Simulation summary

Compound	Symmetry	System	Theory	Remark	Result
bare monoclinic HfO2(001)	-	surface Hf atom (bonded to 5 O, and to Cl of the adsorbate; 0.6 Å below the adsorbate-free surface's top heavy atom) beside intact adsorbed ZrCl4, coverage 0.95 per nm²	r2SCAN on r2SCAN+rVV10 geometries	the surface is metastable, as it has a lower form; partly dissociated, with a bond stretched by over 18%; a bond of the surface opens	Hf Bader charge (ground state) 2.60 e; Bader atomic charge q(Hf) in the core-hole final state, hole charge counted 2.72 e
AlN(0001) with 75% F coverage relative to the top-layer Al sites	-	Cl atom (bonded to Si, and to Al of the surface; one of 2 alike) of intact adsorbed SiH2Cl2, coverage 1.00 × 10¹⁴ cm⁻²	PBEsol ΔSCF on r2SCAN+rVV10 geometries	its lab check passed, but had no case like this; the slab has an unscreened polarization field; the slab's own field lowers the top's lines by roughly 0.55 eV against the substrate's; at best metastable, as a reacted form is lower; a bond of the surface opens	BE(Cl 2p3/2) relative to E_vac of the surface prior to adsorption (single-line experimental calibration) 206.78 eV
hydrogenated amorphous silicon, with 10% H (modelled as H12Si108)	-	reaction Si-H + CH3OH → Si-OCH3 + H2 of one molecule with one Si-H bond, mean over 3 typical bonds	r2SCAN on r2SCAN+rVV10 geometries	the same calculation in r2SCAN+rVV10 missed its lab check on reaction energies; a learned potential made the glass; some cells of the glass have a lower form	reaction energy (relative to the gas-phase molecule and pristine glass, by-product in the gas phase, negative if exothermic) 0.27 eV
single Si adatom on clean InP(110)	-	-	transition-state theory on r2SCAN+rVV10	this method missed its lab check on barriers; the adatom is metastable, as it's lower once it enters or rearranges the surface	surface-diffusion hop rate per path, lowest-barrier direction, 25 °C 230000 s⁻¹; surface-diffusion hop rate per path, lowest-barrier direction, 100 °C 7.1e+06 s⁻¹; surface-diffusion hop rate per path, lowest-barrier direction, 250 °C 3.6e+08 s⁻¹; surface-diffusion hop rate per path, lowest-barrier direction, 400 °C 3.1e+09 s⁻¹
titanium aluminum nitride TiAlN2	I41/amd	phosphorus interstitial migration, minimum-energy state with P replacing and expelling an N atom, at the highest saddle for diffusion within the (001) plane, 2 N and 1 Al around P, displaced host Al	DFT (r2SCAN)	-	shortest P-N interatomic distance 1.71 angstrom; shortest P-Al interatomic distance 2.05 angstrom; off-center displacement of P from the vacancy at the nearest ideal Al site 1.15 angstrom; P hop length 0.68 angstrom
low-density amorphous InGaZnO4 (5.53 g/cm³)	-	12 O atoms (those within 4 Å of the defect) at interstitial H (charge -1; as H on metal; nearest metals Ga at 1.5 Å, Ga at 2.7 Å, Ga at 2.8 Å, Ga at 3.2 Å and Zn at 3.3 Å)	DFT (r2SCAN)	not checked against measurements; a learned potential made the glass; usually not the lowest form at this charge; includes a lasting rearrangement of the glass; without the cell's charged background, about 0.2 eV higher per unit of positive charge	mean O 1s binding energy shift in the initial-state approximation, relative to the same atoms without the defect -0.27 eV
a-InGaZnO (In:Ga:Zn = 3:2:1)	-	O atom (bonded to 1 In, 1 Ga and 1 Zn; 2.65 Å from the defect) at interstitial H (charge -1; as a hydroxyl; nearest metals Ga at 2.3 Å, In at 2.5 Å, Ga at 2.5 Å, In at 2.6 Å and In at 2.9 Å)	LAK on r2SCAN geometries	such values missed their lab check; a learned potential made the glass; metals trap two of the electrons, and in HSE06 such forms are almost never as stable as charge +1; includes a lasting rearrangement of the glass	oxygen-17 quadrupolar coupling C_Q 3.99 MHz
O-covered Ta(110) at a coverage of 4.3 O atoms/nm², starting from the clean surface	-	surface area of 0.92 nm² per cell	r2SCAN+rVV10	-	broken backbonds per supercell 0
tantalum trialuminide	I4/mmm	D022, (001)[010] shear superimposed on a fixed hydrostatic tension of 2 GPa, all other stress components relaxed, stress and strain taken as increments from the hydrostatic state	DFT (r2SCAN)	past the first instability in r2SCAN	normal strain εn across the shear plane at γ = 21% 3.6 %; normal strain εn across the shear plane at γ = 24.5% 4.6 %; normal strain εn across the shear plane at γ = 28% 5.9 %; normal strain εn across the shear plane at γ = 29.7% 6.4 %; normal strain εn across the shear plane at γ = 31.5% 7.0 %; normal strain εn across the shear plane at γ = 33.2% 7.6 %
dissociation of adsorbed Al(CH3)F into adsorbed Al(CH3) and F on Pt(111)	-	-	RPBE//rev-vdW-DF2	a bond is so stretched that an adsorbate may be little more than its pieces	barrier height from the adsorbed reactant to the transition state 1.83 eV
am-Ga2O3	-	Ga atom (neighbours O at 1.87, 2.00, 2.05 and 2.06 Å; H at 1.52 Å; nearest metal Ga at 3.03 Å; 1.52 Å from the defect) at an O vacancy with one H 2.5 Å away (charge -1; as H on metal; the missing O was bonded to 3 Ga; the metals nearest to the vacant site are Ga at 1.1 Å, Ga at 1.6 Å, Ga at 2.5 Å, Ga at 3.1 Å and Ga at 3.4 Å)	DFT (r2SCAN)	such values missed their lab check; a learned potential made the glass; metals trap two of the electrons	⁷¹Ga NMR quadrupolar coupling parameter C_Q -39.4 MHz; electric field gradient asymmetry parameter 0.32
the reaction SiH4* → SiH3* + H* on Si-terminated C54-TiSi2(111) precovered with 10.3 Cl per nm²	-	1.36 nm² cell	harmonic transition-state theory on optB88-vdW//rev-vdW-DF2	the same calculation in rev-vdW-DF2 missed its lab check on clean surfaces' barriers; the surface itself rearranges; the layer rearranges into a lower form than its reference; the layer has a lower arrangement that the search missed; counts from the reactant's rearranged layer; the top may be too high, as its layer is in a higher form than the reactant's; may include a further rebuilding of the surface	log10 of the rate constant of the forward reaction in s⁻¹ at 300 °C 0.4